bare (0001) face of ruthenium, reaction Hf(NMe2)4 → C8H23HfN4* + H* (by C-H scission; Hf(NMe2)4 = tetrakis(dimethylamido)hafnium) at a full inhibitor layer of trichloro(propyl)silane (bound by Si(nPr)Cl3 → SiC3H7Cl* + 2 Cl*; 1.3 per nm²), less one molecule per cell,, 1.57 nm² of surface per supercell; r2SCAN+rVV10 (remark: the inhibitors move aside, over an unknown barrier); Bader charge of the reacting Ru atom at the transition state: 0.07 e; Bader charge of the reacting C atom at the transition state: 0.21 e; Bader charge of the reacting H atom at the transition state: -0.04 e